First-principles data

- InGaAlAs3 [Imm2]: PBEsol lowest optical phonon at the zone centre (negative if imaginary) 56.11 cm⁻¹
- MnTiAsSb [P3m1]: PBE lowest optical phonon at the zone centre (negative if imaginary) 145.7 cm⁻¹